Simulation summary

compound; space group; case; theory; remark; result
Y2FeIr4P3; C222; Au_Ir center (site 2 of 3), 1-in-12 replacement; MS0; doubtful: it includes the strain energy of another functional's geometry; substitutional energy 1.79 eV
Mg5TiIr6; Immm; (001) slab, 13.0 Å thick film; DFT-PBEsol; -; mean density of states in a window of roughly ±0.2 eV centred on EF 0.548 states/eV per atom
HgZnSSe; Cm; -; N12; -; V/N 24.0 A^3/atom
V3Ir; Fm-3m; (110) slab, 10.5 Å thick film; DFT-PBEsol; -; specific surface energy 3.06 J/m²
L12 Fe3Ge; -; Zr_Fe center, dopant: Zr, 8.33%; PBEsol+DMFT; -; "highest long-lived on-site d-electron moment in the paramagnetic (PM) phase 2.006 μ_B; max. d-shell μ_inst 2.416 μ_B"
Ni4CuAl5; P4/mmm; (110) surface, 8.2 Å film; DFT-HSE06; doubtful; mean density of states in a window of roughly ±0.2 eV centred on EF 0.323 states/eV per atom
In5GaAs2Sb4; Pm; P_Sb center (site 4 of 4), 1-in-8 replacement; r2SCAN+SOC; doubtful: it includes the strain energy of another functional's geometry; substitutional energy -0.05 eV
Mg3Pd2Ag3; P-62m; -; DFT-PBEsol; -; mean density of states in a window of roughly ±0.4 eV centred on EF 0.320 states/eV per atom